{"compound": "gaseous BMe3(AsH3)", "system": "name: (arsine)trimethylboron", "method": "binary-encounter-Bethe (BEB) theory on Hartree-Fock orbitals with an ωB97M-V threshold", "remark": "this method missed its lab check", "peak value of the total electron ionisation cross-section Q_ion [Å²]": 15.9}
{"compound": "isolated slab with 6 metal-atom layers built from bulk ferroelectric Pca21 ZrO2 in the (001) orientation", "system": "polar axis c, 1×2 cell, with 2 × (OH⁻ added on the positive face and H⁺ added on the negative face), doped with 1 La for Zr and 1 F for O per 53 Å² cell, dopants in the outermost cation layer at the polarization's positive face", "method": "PBEsol on r2SCAN+rVV10 geometries", "remark": "the same calculation in r2SCAN+rVV10 missed its lab check; includes a rearrangement of a face with the dopants in the middle", "E_seg(La) relative to mid-slab sites (negative if the segregated site is preferred) [eV per La]": -1.026}
{"compound": "AlAs (F-43m) with Ge replacing 1.56% of the As atoms (3.4×10²⁰ cm⁻³)", "system": "periodic array of neutral dopants, at the undoped r2SCAN lattice, site symmetry -43m", "method": "r²SCAN", "remark": "not checked against measurements", "avg. NN bond length at the Ge atom [angstrom]": 2.442, "Ge offset from the regular lattice position [angstrom]": 0.00, "average distance from the original host atom to its nearest neighbors before substitution [angstrom]": 2.459}
{"compound": "Ti2AlC", "space_group": "P63/mmc", "system": "Ca_Ti", "method": "r²SCAN", "q_Bader(Ca) [e]": 1.26, "Ca site moment, m(Ca) [μ_B]": 0, "defect relaxation volume [Å3]": 13.3, "minimum Ca-C distance [angstrom]": 2.46, "minimum Ca-Al distance [angstrom]": 2.97, "minimum Ca-Ti distance [angstrom]": 3.13}
{"compound": "hydroxylated bixbyite In2O3(111), with 3.4 bridging OH per nm²", "system": "C atom (in C12H33HfN4; bonded to 3 H and C; one of 4 alike) of reacted Hf(NEtMe)4 (turned into C12H33HfN4 (with H from the slab, on O)), coverage 0.56 per nm²", "method": "HSE06 ΔSCF on r2SCAN+rVV10 geometries", "remark": "not checked against measurements; other products may be lower", "ΔBE(C 1s) vs. C bonded to 3 H and 1 C in Hf(NEtMe)4(g) [eV]": -0.67}
{"compound": "adsorbate-free Cu(111)", "system": "surface Cu atom (bonded to 9 Cu, and to I of the adsorbate; level with the adsorbate-free surface's top heavy atom; one of 9 alike) beside reacted SbI3 (split into Sb (on Cu) and 3 × I (on Cu)), coverage 1.14 per nm²", "method": "r2SCAN on r2SCAN+rVV10 geometries", "remark": "other products may be lower", "Bader charge on Cu in the ground state [e]": 0.07, "Cu Bader charge (core-hole state, incl. hole charge) [e]": 0.58}
{"compound": "C", "space_group": "Fd-3m", "system": "N on C's site, net spin 1 μB at charge 0 and 0 μB at charge -1", "method": "HISS + one-dimensional multiphonon theory with HSE06 coupling", "remark": "from an extrapolated curve; such values missed their lab check badly, and real capture can be far faster", "direct multiphonon electron capture cross-section at 300 K, charge state 0 [cm²]": 1.5e-16}
{"compound": "α-quartz silica", "space_group": "P3221", "system": "Hf_Si–Cu_i complex, charge +2, spin 1/2, about C1 symmetry, nucleus: O with 1 Si at 1.67 Å, 1 Cu at 1.89 Å and 1 Hf at 2.02 Å, 1.89 Å from the atom with the most spin", "method": "r2SCAN on HSE06 geometries", "remark": "in a test radical the isotropic part was over 25% off the all-electron value", "isotropic hyperfine interaction with the oxygen-17 nucleus [MHz]": -32.1, "axial component of the ¹⁷O hyperfine tensor, (A∥ − A_iso)/2 [MHz]": -15.1}